Simulation summary

MgPd4Zn2Ga in P4/mmm, neutral Ga vacancy, 32-atom cell, from the pure elements
functional: HSE06
remark: doubtful: it includes the strain energy of another functional's geometry
formation energy: 1.63 eV

tetragonal ZrVRh6 in P4/mmm, neutral Rh-on-vanadium antisite, 32-atom cell, from the pure elements
functional: PBEsol
formation energy: 2.16 eV

monoclinic Sc6BSe5 in C2/m, neutral Se self-interstitial, 36-atom cell, from the pure elements
functional: PET-OMat-S (machine-learned potential)
formation energy: 2.24 eV

orthorhombic Sr2CdAs2 in Cmc2_1, neutral Sr vacancy (5-fold site), 30-atom cell, from the pure elements
functional: AM05
remark: doubtful: it includes the strain energy of another functional's geometry
formation energy: 4.21 eV